| Formula | Space group | Functional | Remark | Highest-frequency Γ mode without LO–TO splitting [cm^-1] |
|---|---|---|---|---|
| monoclinic GaCu2InO4 | P2/m, No. 10 | MACE-MPA-0 (machine-learned potential) | without LO-TO splitting | 626 |